Calculated properties

1. N(CH$_{3}$)$_{2}$ adlayer on the Si-terminated (10$\bar{1}$1) surface of hexagonal MoSi$_{2}$, 1.07 nm² surface supercell: RPBE//rev-vdW-DF2 (remark: not checked against measurements; the surface itself rearranges) adlayer formation energy per adsorbate at 3.7 nm⁻², from CH$_{4}$(g), NH$_{3}$(g) and H$_{2}$(g) 2.37 eV, adlayer formation energy per adsorbate at 4.7 nm⁻², from CH$_{4}$(g), NH$_{3}$(g) and H$_{2}$(g) 2.49 eV, adlayer formation energy per adsorbate at 5.6 nm⁻², from CH$_{4}$(g), NH$_{3}$(g) and H$_{2}$(g) 2.81 eV, adlayer formation energy per adsorbate at 6.6 nm⁻², from CH$_{4}$(g), NH$_{3}$(g) and H$_{2}$(g) 3.33 eV
2. layer of adsorbed (CH$_{3}$)$_{3}$CN on silicon-terminated NbSi$_{2}$ (10$\bar{1}$2), 2.05 nm² surface supercell: RPBE//rev-vdW-DF2 (remark: not checked against measurements) adlayer formation energy per adsorbate at 0.5 nm⁻², from CH$_{4}$(g), NH$_{3}$(g) and H$_{2}$(g) 3.45 eV, adlayer formation energy per adsorbate at 1.0 nm⁻², from CH$_{4}$(g), NH$_{3}$(g) and H$_{2}$(g) 3.44 eV, adlayer formation energy per adsorbate at 1.5 nm⁻², from CH$_{4}$(g), NH$_{3}$(g) and H$_{2}$(g) 3.47 eV, adlayer formation energy per adsorbate at 2.0 nm⁻², from CH$_{4}$(g), NH$_{3}$(g) and H$_{2}$(g) 3.49 eV, adlayer formation energy per adsorbate at 2.4 nm⁻², from CH$_{4}$(g), NH$_{3}$(g) and H$_{2}$(g) 3.63 eV, adlayer formation energy per adsorbate at 2.9 nm⁻², from CH$_{4}$(g), NH$_{3}$(g) and H$_{2}$(g) 3.74 eV
3. an adlayer of CH3C on Ru(10-11), 0.93 nm² cell: rev-vdW-DF2 (remark: a forced packing, past saturation) mean formation energy per adsorbate at 11.9 per nm², against CH$_{4}$(g) and H$_{2}$(g) 1.68 eV
4. adlayer of CuCp on Al-terminated θ-CuAl2(001), 1.83 nm² surface supercell: RPBE//rev-vdW-DF2 (remark: not checked against measurements; the surface itself rearranges) mean formation energy per adsorbate at 3.8 per nm², against Cu(s), CH$_{4}$(g) and H$_{2}$(g) 6.99 eV, mean formation energy per adsorbate at 4.4 per nm², against Cu(s), CH$_{4}$(g) and H$_{2}$(g) 7.13 eV, mean formation energy per adsorbate at 4.9 per nm², against Cu(s), CH$_{4}$(g) and H$_{2}$(g) 7.39 eV, mean formation energy per adsorbate at 5.5 per nm², against Cu(s), CH$_{4}$(g) and H$_{2}$(g) 7.58 eV
5. layer of Br adatoms on the Si-terminated TiSi(210) surface (b < c < a setting), 0.97 nm² surface supercell: rev-vdW-DF2 (remark: not checked against measurements) ΔE$_{f}$ per adsorbate at 9.2 nm^-2 vs. Br$_{2}$(g), mean -1.51 eV, ΔE$_{f}$ per adsorbate at 10.3 nm^-2 vs. Br$_{2}$(g), mean -1.30 eV
6. phosphorus adatom layer on the CoSi$_{2}$(110) surface exposing both cobalt and silicon, 1.21 nm² surface supercell: optB88-vdW//rev-vdW-DF2 (remark: not checked against measurements; at best metastable in rev-vdW-DF2; lies above a mixture of thinner and denser layers in rev-vdW-DF2) mean formation energy per adsorbate at 15.7 per nm², against PH$_{3}$(g) and H$_{2}$(g) -0.40 eV
7. (110) facet of RhAl, Al/Rh-terminated, with adsorbed CH$_{3}$CH(CH$_{2}$)CH$_{3}$, 1.01 nm² surface supercell: RPBE//rev-vdW-DF2 (remark: not checked against measurements) mean formation energy per adsorbate at 1.0 per nm², against CH$_{4}$(g) and H$_{2}$(g) 3.58 eV, mean formation energy per adsorbate at 3.0 per nm², against CH$_{4}$(g) and H$_{2}$(g) 3.65 eV, mean formation energy per adsorbate at 4.0 per nm², against CH$_{4}$(g) and H$_{2}$(g) 3.74 eV, mean formation energy per adsorbate at 4.9 per nm², against CH$_{4}$(g) and H$_{2}$(g) 4.25 eV, mean formation energy per adsorbate at 5.9 per nm², against CH$_{4}$(g) and H$_{2}$(g) 4.99 eV
8. layer of adsorbed N(CH$_{3}$)$_{2}$ on aluminum-terminated RuAl (100), 1.07 nm² surface supercell: optB88-vdW//rev-vdW-DF2 (remark: not checked against measurements) adlayer formation energy per adsorbate at 6.5 nm⁻², from CH$_{4}$(g), NH$_{3}$(g) and H$_{2}$(g) 1.56 eV
9. layer of adsorbed CN on aluminum-terminated Al$_{3}$Ti (110), 1.4 nm² surface supercell: optB88-vdW//rev-vdW-DF2 (remark: not checked against measurements; the surface itself rearranges; lies above a mixture of thinner and denser layers in rev-vdW-DF2) adlayer formation energy per adsorbate at 5.7 nm⁻², from CH$_{4}$(g), NH$_{3}$(g) and H$_{2}$(g) 1.82 eV
10. layer of adsorbed NH on silicon-terminated TaSi$_{2}$ (10$\bar{1}$2), 1.53 nm² surface supercell: r2SCAN+rVV10//rev-vdW-DF2 (remark: not checked against measurements; the surface itself rearranges) mean formation energy per adsorbate at 17.7 per nm², against NH$_{3}$(g) and H$_{2}$(g) -0.31 eV
11. Mo(111) slab with a BH adsorbate layer, 1.2 nm² surface supercell: RPBE//rev-vdW-DF2 (remark: lies above a mixture of thinner and denser layers in rev-vdW-DF2) mean formation energy per adsorbate at 2.5 per nm², against BH$_{3}$(g) and H$_{2}$(g) -1.82 eV
12. OH/NiSi(010) adlayer (Ni/Si-terminated substrate, axes b < a < c), 1.16 nm² surface supercell: r2SCAN+rVV10//rev-vdW-DF2 (remark: not checked against measurements; the surface itself rearranges; may be far too high, as forms that rebuild the surface were set aside) mean formation energy per adsorbate at 13.9 per nm², against H$_{2}$O(g) and H$_{2}$(g) -1.00 eV
13. W(110) slab with a N(CH$_{3}$)$_{2}$ adsorbate layer, 1.14 nm² surface supercell: RPBE//rev-vdW-DF2 (remark: lies above a mixture of thinner and denser layers in rev-vdW-DF2) adlayer formation energy per adsorbate at 4.4 nm⁻², from CH$_{4}$(g), NH$_{3}$(g) and H$_{2}$(g) 2.22 eV
14. layer of adsorbed SiF on silicon-terminated Mo$_{3}$Si (110), 1.35 nm² surface supercell: optB88-vdW//rev-vdW-DF2 (remark: not checked against measurements) adlayer formation energy per adsorbate at 0.7 nm⁻², from HF(g), SiH$_{4}$(g) and H$_{2}$(g) -1.63 eV, adlayer formation energy per adsorbate at 3.0 nm⁻², from HF(g), SiH$_{4}$(g) and H$_{2}$(g) -1.71 eV, adlayer formation energy per adsorbate at 5.9 nm⁻², from HF(g), SiH$_{4}$(g) and H$_{2}$(g) -1.59 eV, adlayer formation energy per adsorbate at 8.9 nm⁻², from HF(g), SiH$_{4}$(g) and H$_{2}$(g) -1.49 eV, adlayer formation energy per adsorbate at 11.8 nm⁻², from HF(g), SiH$_{4}$(g) and H$_{2}$(g) -1.32 eV
15. an adlayer of SiH3 on Si-terminated PtSi(011) (axes b < a < c), 1.58 nm² cell: r2SCAN+rVV10//rev-vdW-DF2 (remark: not checked against measurements) mean formation energy per adsorbate at 0.6 per nm², against SiH$_{4}$(g) and H$_{2}$(g) -1.05 eV, mean formation energy per adsorbate at 2.5 per nm², against SiH$_{4}$(g) and H$_{2}$(g) -1.07 eV, mean formation energy per adsorbate at 3.8 per nm², against SiH$_{4}$(g) and H$_{2}$(g) -1.05 eV, mean formation energy per adsorbate at 5.1 per nm², against SiH$_{4}$(g) and H$_{2}$(g) -1.03 eV, mean formation energy per adsorbate at 5.7 per nm², against SiH$_{4}$(g) and H$_{2}$(g) -0.94 eV, mean formation energy per adsorbate at 6.3 per nm², against SiH$_{4}$(g) and H$_{2}$(g) -0.84 eV
16. layer of adsorbed C atoms on Si/Ti-terminated C54 TiSi$_{2}$(131) (lattice parameters a < b < c), 1.11 nm² surface supercell: optB88-vdW//rev-vdW-DF2 (remark: not checked against measurements; the surface itself rearranges; lies above a mixture of thinner and denser layers in rev-vdW-DF2) mean formation energy per adsorbate at 3.6 per nm², against CH$_{4}$(g) and H$_{2}$(g) 1.83 eV